| crystal | symmetry | case | theory | remark | result |
|---|---|---|---|---|---|
| amorphous oxide with a metal composition of In:Ga:Zn = 2:1:2 | - | O atom (neighbours Ga at 1.93 Å (which has 4 O), In at 2.20 Å (4 O), In at 2.31 Å (6 O), In at 2.35 Å (6 O); 2.48 Å from the defect) at an O vacancy with one H 3.6 Å away (charge 0; as H on metal; the missing O was bonded to 1 In, 1 Ga and 1 Zn; the metals nearest to the vacant site are In at 1.9 Å, In at 2.0 Å, In at 2.1 Å, In at 3.3 Å and In at 3.8 Å) | LAK on r2SCAN geometries | not checked against measurements; a learned potential made the glass; this form is never the stable one in HSE06 | one-third of the trace of the ¹⁷O hyperfine tensor -59.0 MHz; principal ¹⁷O HFCC (smallest in magnitude) -48.7 MHz; principal ¹⁷O hyperfine coupling constant of intermediate magnitude -49.3 MHz; ¹⁷O hyperfine tensor eigenvalue of greatest magnitude -78.9 MHz |
| interstitial B at the Σ3 (112)[1-10] symmetric tilt grain boundary in L12 Al3Sc | - | 0.61 solute atoms per nm² | RPBE | not checked against measurements | ΔE$_{seg}$, most stable site, referenced to the like site in bulk Al$_{3}$Sc (negative for binding) -1.00 eV |
| ligand-exchange equilibrium [WO$_{2}$(C$_{2}$H$_{4}$NO$_{2}$)(OH)$_{2}$]⁻ + C$_{2}$H$_{5}$NO$_{2}$ ⇌ [WO$_{3}$(C$_{2}$H$_{4}$NO$_{2}$)(C$_{2}$H$_{5}$NO$_{2}$)]⁻ + H$_{2}$O in water | - | ligand, in any protonation state: glycinate | PBE0-D3(BJ)/SMD//B3LYP-D4 with no outer waters | not checked against measurements, and ωB97M-V/SMD's mean absolute error on binding constants is 9.3 log units | common logarithm of the reaction equilibrium constant at 25 °C -0.5 |
| fluorinated bixbyite In2O3(111), with 3.4 F per nm² | - | reaction In* + 3 F* + NH3(g) → In vacancy + InF2(NH2)(g) + HF(g) at a top In atom (originally bonded to 3 O and 3 F), 1.78 nm² cell | HSE06-D3(BJ)//r2SCAN+rVV10 | r2SCAN+rVV10 missed its lab check on which materials etch | overall reaction energy, normalised to the number of atoms removed 6.43 eV |
| SiH$_{2}$Cl$_{2}$ adsorbate on Co/Si-terminated CoSi(100) with a preadsorbed Me-amd density of 3.2 nm⁻² | - | 1.56 nm² cell, Me-amd: N,N'-dimethylacetamidinate | optB88-vdW//rev-vdW-DF2 | the same calculation in rev-vdW-DF2 missed its lab check on clean surfaces; it may split as it lands; the layer has a lower arrangement that the search missed | adsorption energy E$_{ads}$ (negative = bound) -0.59 eV |
| aqueous conversion of [AsO(C6H4O2)]⁻ (trigonal pyramidal, singlet, ligand bound by 2 phenolic O) to [AsO(C6H5O2)(OH)]⁻ (trigonal pyramidal, singlet, ligand bound by 1 phenolic O, protonated at phenolic O) | - | balanced by liquid water; ligand, in any protonation state: catecholate | LC-ωPBE-D3(BJ)/SMD//B3LYP-D4 with no outer waters | not checked against measurements | ΔG° at 25 °C 14.2 kJ/mol |
| vacancy of B beside O on N's site in free-standing monolayer h-BN | - | - | r2SCAN+rVV10 | an unsure charge correction; such values missed their lab check | trap level E$_{t}$ − E$_{v}$ (2−/−) 5.79 eV; ε(-1/-2) − E$_{vac}$ -0.26 eV |
| a-Ga-Zn-O (cation ratio Ga:Zn = 1:2) | - | O atom (bonded to 1 Ga and 3 Zn; 3.33 Å from the defect) at an O vacancy (charge +2; the missing O was bonded to 4 Zn; nearest metals Zn at 1.9 Å, Zn at 2.1 Å, Zn at 2.4 Å, Zn at 3.0 Å and Zn at 3.3 Å) | LAK on r2SCAN geometries | such values missed their lab check; a learned potential made the glass; the sign means little, as η is near 1 | C_Q(¹⁷O) 2.90 MHz |
| initially bare TiN(100), then modified (N replaced by 3 F: 1.4 per nm²) | - | recoil ejection of TiF from the surface, kick along the outward normal to the group TiF as a whole, which has 4 Ti-N and 1 Ti-F bonds to the surface and whose Ti lies 1.79 Å below the highest atom, 0.71 nm² cell at 0 K, one trajectory after a recoil of 8.397 eV | r2SCAN molecular dynamics | - | normal translational energy of TiF at t = 120.68 fs 0.98 eV; normal translational energy of TiF at t = 151.56 fs 0.79 eV |
| a Si dangling bond (backed by three Si) with added F near the interface of HfO2/SiO2 on Si(001) (model 2) | - | 0.8 Å into the Si from interface 1, the upper (001) face of Si against SiO2 | HSE06 | one site in one model; shallow levels aren't counted; a lower structure may be missing | thermodynamically stable charge state across the entire band gap of Si 0.00 e |
| amorphous oxide with a metal composition of In:Ga:Zn = 3:2:1 | - | In atom (with a share of the trapped electrons; neighbours O at 2.16, 2.22, 2.22 and 2.29 Å; nearest metal Zn at 3.01 Å; 1.89 Å from the defect) at an O vacancy (charge 0; the missing O was bonded to 3 In and 1 Zn; nearest metals In at 1.9 Å, Zn at 1.9 Å, In at 2.1 Å, In at 3.2 Å and Zn at 3.5 Å) | r2SCAN | a learned potential made the glass; it may ionize in a larger cell | change in atomic-sphere s occupancy Δn$_{s}$ (same atom, with the defect minus without) 0.11 |
| 4H-carborundum | P6$_{3}$mc, no. 186 | $\mathrm{F_{C}}$–$\mathrm{Ti_{Si}}$ center, 4H polytype, charge 0, spin 1/2, on the hexagonal site of Si and the quasi-cubic site of C, about Cs symmetry, nucleus: Ti with 3 C at 1.99 to 2.08 Å and 1 F at 2.02 Å, part of the defect and with the most spin | HSE06 | not checked against measurements | e²qQ/h of ⁴⁷Ti 22.1 MHz; quadrupolar asymmetry parameter η$_{Q}$ 0.20 |